Q: What does r²SCAN shifted to the HSE06 gap give for Ca₆N₃H₂I [No. 164]?
A: The onset of direct absorption at 1 per μm is 3.29 eV, the calculated onset above band gap is 0.49 eV, the onset of direct absorption at 10 per μm is 3.61 eV, the direct absorption at 589 nm is 0.00 per μm and the efficiency of an ideal solar cell 0.5 μm thick by direct absorption is 2.0 %.

Task: estimate the r²SCAN+U shifted to the HSE06 gap result for MgCoO3 [P-1].
Answer: onset of direct absorption at 1 per μm 2.82 eV, calculated onset above band gap 0.01 eV, onset of direct absorption at 10 per μm 3.17 eV, direct absorption at 589 nm 0.00 per μm and efficiency of an ideal solar cell 0.5 μm thick by direct absorption 6.5 %